First-principles data

[GGA-PBEsol] FeBiI in Pmn21, (100) surface, 5.6 Å film (remark: doubtful): net spin moment = 0.56 μB per atom